Simulation summary

We ran MACE-MPA-0+D3(BJ) (machine-learned potential) on Al₂YCNO in No. 166 and found that its lowest optical phonon frequency at Γ (imaginary shown as negative) is 90.23 cm^-1.